Computed values

| crystal | space group | theory | result |
|---|---|---|---|
| BaCaGa | No. 12 | r2SCAN | unscreened plasma energy of the conduction electrons 3.17 eV; lowest of the three principal unscreened plasma energies 2.78 eV; lowest bulk plasmon energy 9.22 eV; localized surface plasmon resonance quality factor −ε_1/ε_2 at 633 nm 0.49; solar-weighted absorptance of an optically thick sample 42 %; luminous transmittance T_lum for a 10 nm thin film 42 % |
| CsK2TeCl | Cmcm | r2SCAN + SOC | valence-band spin-splitting energy 0.00 meV; valence-band spin-splitting constant 0.00 eV Å; spin-orbit-induced spin splitting in the conduction band 0.00 meV; conduction band spin splitting parameter α_c 0.00 eV Å |